Calculated properties

EAM (force field) predicts that Al<sub>2</sub>W<sub>5</sub> (R-3m) (remark: without LO-TO splitting) has an ω<sub>max</sub>(Γ) of 297 1/cm.